Q: What does DFT-HSE06 give for interstitial O near the SiO2/4H-SiC interfaces on both polar faces (7.2 Å into the 4H-SiC from interface 1, the Si face, (0001), of 4H-SiC against SiO2, bonded to 1 C + 2 Si at charge +2, bonded to 4 Si at charge -2) (remark: one site in one model; a metastable level; this method missed its lab check)?
A: The ε(-1/-2) − E_VBM, 4H-SiC is 0.91 eV, the (-1/-2) level below EC of 4H-SiC is 2.23 eV, the Et − Ev (-1/-2), a-SiO2 is 2.97 eV and the (-1/-2) charge transition level below the CBM of amorphous SiO2 is 4.50 eV.